Computed values

Task: estimate the HSE06 hybrid DFT result for trigonal SnSrTeO6 (11-22) in P312, trigonal (top layer O, then O, from the bulk band edges).
Answer: electron affinity (EA) 3.90 eV

Task: estimate the HSE06 hybrid DFT result for triclinic Dy2CuS2O14Te2 (0 1 0) in P-1, triclinic (top layer O, then O and Te, from the bulk band edges) (remark: 4f levels left out).
Answer: electron affinity (EA) 4.01 eV

Task: estimate the r2SCAN meta-GGA result for cubic ordered Mg0.75Hg0.25S (1 1 0) in P-43m, cubic (top layer MgHgS2, then Mg2S2, from the bulk band edges).
Answer: electron affinity (EA) 4.33 eV

Q: What does r2SCAN meta-GGA give for hexagonal Ba3RhC3N3 (0001) in P6_3/m, hexagonal (top layer Ba3RhC3N3, then Ba3RhC3N3, from the bulk band edges)?
A: The electron affinity (EA) is 1.85 eV.

Task: estimate the r2SCAN meta-GGA result for trigonal V5Tl3O14 (10-10) in P31m, trigonal (top layer O, then Tl, from the bulk band edges).
Answer: electron affinity (EA) 5.28 eV

Q: What does r2SCAN meta-GGA give for tetragonal Ga2CuAsSe2 (0 0 1) in I-4m2, tetragonal (top layer a half-occupied layer of Cu, then Se, from the bulk band edges)?
A: The electron affinity (EA) is 4.52 eV.

Task: estimate the HSE06 hybrid DFT result for rhombohedral CdRb4Br6 (01-12) in R-3c, rhombohedral (top layer Br, then 2 Rb, from the bulk band edges).
Answer: electron affinity (EA) 2.77 eV

Q: What does r2SCAN meta-GGA give for orthorhombic ZnCu2GeSe2S2 (0 1 0) in Fmm2, orthorhombic (top layer Cu2Se2, then ZnGeS2, from the bulk band edges)?
A: The electron affinity (EA) is 5.03 eV.

Q: What does HSE06 hybrid DFT give for the (001) surface of Ag2BeSiTe4 in I-4 (ending in half a plane of AgBe over 2 Te, from the bulk band edges)?
A: The electron affinity (EA) is 4.04 eV.

Task: estimate the HSE06 hybrid DFT result for langasite-type Zn3La3Ge2SbO14 (01-11) (top layer O, then Zn, from the bulk band edges).
Answer: electron affinity (EA) 3.13 eV

Q: What does r2SCAN meta-GGA give for the (010) surface of NaLiCO3 in P1 (ending in Li over 2 Li, from the bulk band edges)?
A: The electron affinity (EA) is 0.54 eV.

Task: estimate the r2SCAN+rVV10 result for triclinic C13H13AgN4O3S (0 1 0) in P-1, triclinic (top layer H, then 2 H and C, from the bulk band edges).
Answer: electron affinity (EA) 3.13 eV

Q: What does HSE06 hybrid DFT give for monoclinic In2MnNiO6 (1 1 1) in P2_1/c, monoclinic (top layer 3 O, then O, from the bulk band edges)?
A: The electron affinity (EA) is 4.42 eV.

Q: What does r2SCAN+rVV10 give for tetragonal ordered Mg0.25Hg0.75Se (1 1 0) in I-42m, tetragonal (top layer Hg2Se2, then MgHgSe2, from the bulk band edges)?
A: The electron affinity (EA) is 5.59 eV.

Q: What does HSE06 hybrid DFT give for tetragonal PdRb2H4 (1 0 0) in P4_2/mnm, tetragonal (top layer H, then Rb2PdH2, from the bulk band edges)?
A: The electron affinity (EA) is 1.23 eV.

Task: estimate the HSE06 hybrid DFT result for tetragonal LaOF (0 0 1) (top layer a half-occupied layer of F, then La, from the bulk band edges).
Answer: electron affinity (EA) 1.26 eV